At the CCSD(T)//ωB97X-D3(BJ) level, the gas-phase dissociation PH2(NHtBu) → PH2 + NHtBu (remark: not checked against measurements) shows a BDE at 0 K of 3.04 eV.